AgAlGeO4 (I-4) (+2.4% biaxial strain in the (001) plane, other dimensions held) was studied in r2SCAN (remark: doubtful), where its orientationally averaged effective hole mass (harmonic average) equals 5.565 mₑ. C2H8MgN2O4Se2 (P2_1/c, No. 14) (at 8 GPa) was studied in r2SCAN+rVV10, where its average electron effective mass equals 1.09 mₑ. TiPdGe (Pnma) (-0.5% uniaxial strain along [001]) was studied in r2SCAN (remark: doubtful: the average over energy may be far from the value at the Fermi level itself, and can even change the other way), where its electronic DOS in a window of about ±0.4 eV centered on the Fermi energy equals 0.411 states/eV per atom. Within r2SCAN, LaFeIrGa2 (I-4m2) (on the lattice of LaFeIrSi2) is found to have a theoretical electronic band gap of 0.00 eV.